Simulation summary

According to r2SCAN, KAg₃Al₂ in Cmcm has a ΔH_f of -0.11 eV per atom. At the r2SCAN level, the CaCu5-type SrCu₅ (303̄1) surface in P6/mmm shows a work function φ of 3.42 eV. At the r2SCAN, averaged at 300 K, over all directions level, SrGeO3 in Pm-3m shows an average hole effective mass of 1.72 m_e. According to HSE06, Sr4Nb2O9 in P21/c has a ΔH_f of -2.99 eV per atom.